Calculated properties

## S atom adsorbed on the surface of a freestanding 1T-SnS2 monolayer
rev-vdW-DF2 results
remark: one charge is never the lowest in HSE06 (negative U); such values missed their lab check
charge-state transition level (2+/+) referenced to the VBM: 0.25 eV
charge-state transition level (2+/+) under the CBM: 1.23 eV
charge-state transition energy E(+2/+1) on the absolute vacuum scale: -6.69 eV
charge-state transition level (+/0) referenced to the VBM: 0.07 eV
charge-state transition level (+/0) under the CBM: 1.42 eV
charge-state transition energy E(+1/0) on the absolute vacuum scale: -6.88 eV

## ordered Hf0.5Zr0.5O2 in Pc, Vac_Zr–W_Hf, ordered phase of the alloy, minimum-energy defect configuration at each q
DD-r2SCAN results
remark: not checked against measurements
charge-state transition level (2-/3-) referenced to the VBM: 3.86 eV
pressure coefficient of ε(-2/-3) − E_V: 0 meV/GPa
pressure coefficient of E_C − ε(-2/-3): 13 meV/GPa